Within r2SCAN, Ga1 Ru1 V1 [#194] (at the lattice parameters of VNiGa) is found to have a mean NN distance of 2.436 Å and an average nearest-neighbor distance at the 11-coordinate Ru site of 2.585 Å. Within PET-OMat-S (machine-learned potential), Se4 V1 Zn2 [#82] is found to have an average volume per atom of 25 Å^3/atom. Cu2 Ge1 Hg1 Se3 Te1 [#39] was studied in PET-MAD-S 1.6 (machine-learned potential), where its polycrystalline transverse sound velocity equals 1.809 km/s and its θ_D from the mean sound velocity equals 207.8 K. Within HSE06, Cl3 Cu1 Rb2 [#139] is found to have a calculated lowest direct bandgap of 3.779 eV and a hole effective mass (harmonic mean over directions) of 2.345 m_e. CdI2-type NiO2 ([11-20]–[1-100] shear strain: +1.12%) was studied in TM (remark: doubtful), where its hole effective mass (harmonic mean over directions) equals 3.395 m_e. ordered Mg0.2Cd0.8O [#87] (-1% [100] uniaxial strain) was studied in r2SCAN, where its average volume per atom equals 12 Å^3/atom. Within v2-sregTM, Lu3 Pb7 [#65] (remark: doubtful) is found to have a density of states within about 0.2 eV of the Fermi energy of 0.471 states/eV per atom. N2 Rb1 V1 [#227] was studied in LDA, where its E_f equals -1.0 eV/atom.